Simulation summary

| crystal | space group | functional | HSE06 electron affinity of the most stable surface [eV] |
|---|---|---|---|
| NbRbTeO6(010) | Imma | HSE06, with the vacuum from r2SCAN+rVV10 | 3.53 |